Ti2Ta [Cmcm], on the lattice of Ti2V by r2SCAN+SOC → DOS near E_F (about ±0.2 eV) 1.004 states/eV per atom
dhcp palladium, ε_[11-20] = -1.6%, uniaxial by HSE12s → DOS near E_F (about ±0.2 eV) 0.961 states/eV per atom, average Fermi velocity 3.844 10⁵ m/s, energy difference ΔE with respect to the unstrained lattice -21.16 meV/atom, uniaxial normal stress (compression negative) 3.853 GPa
Cu1 Ni2 Ta4 [Cmmm] by PBEsol → DOS near E_F (about ±0.2 eV) 0.947 states/eV per atom
tantalum(IV) sulfide [R-3m], biaxially strained by -2.4% in the (0001) plane by LDA → DOS near E_F (about ±0.2 eV) 0.428 states/eV per atom, average Fermi velocity 5.934 10⁵ m/s, energy difference ΔE with respect to the unstrained lattice 15.15 meV/atom, ⟨σ_∥⟩ (tension positive) -5.564 GPa
Ag1 Lu1 Pd2 [P4/mmm] by LDA (VWN) → DOS near E_F (about ±0.2 eV) 0.451 states/eV per atom, average Fermi velocity 2.770 10⁵ m/s
Fe2 In1 Sc1 [Fm-3m] by LDA → DOS near E_F (about ±0.2 eV) 1.381 states/eV per atom, average Fermi velocity 1.621 10⁵ m/s, spin polarisation near the Fermi level -85.10 %, largest local magnetic moment (spin contribution) 1.075 μB
Heusler YAu2In [Fm-3m] by LDA → DOS near E_F (about ±0.2 eV) 0.391 states/eV per atom, average Fermi velocity 8.505 10⁵ m/s
Hf1 Se3 Sn1 Te1 [P3m1] by rVV10+SOC → DOS near E_F (about ±0.2 eV) 0.143 states/eV per atom
AgAuCuZn [Pmmm] by r2SCAN → DOS near E_F (about ±0.2 eV) 0.273 states/eV per atom, average Fermi velocity 11.12 10⁵ m/s, Drude plasma energy ħω_p averaged over directions 8.616 eV, orientation-averaged ρλ product 8.178 10⁻¹⁶ Ω m²
Ta2AlC MAX phase by LDA → DOS near E_F (about ±0.2 eV) 0.337 states/eV per atom
NiIn2SnBi [P3m1] by PBEsol → DOS near E_F (about ±0.2 eV) 0.488 states/eV per atom, Hill-averaged shear modulus G_H 19.36 GPa, VRH-averaged elastic modulus E 52.40 GPa, single-crystal elastic constant C11 78.39 GPa, single-crystal elastic constant C12 49.52 GPa, single-crystal elastic constant C13 51.18 GPa
C1 Ga1 Re2 [P63/mmc] by LDA → DOS near E_F (about ±0.2 eV) 0.801 states/eV per atom
Al5 Hf1 [Cmmm], ε_[001] = +2%, uniaxial by WC+SOC → DOS near E_F (about ±0.2 eV) 0.542 states/eV per atom
Au2 In3 Sn1 [R3m] by mBEEF → DOS near E_F (about ±0.2 eV) 0.348 states/eV per atom
C1 Ge2 Si7 [R3m] by vdW-DF3-opt2 → DOS near E_F (about ±0.2 eV) 0.069 states/eV per atom
Al2 Li1 [Fm-3m] by SOGGA → DOS near E_F (about ±0.2 eV) 0.359 states/eV per atom, average Fermi velocity 11.15 10⁵ m/s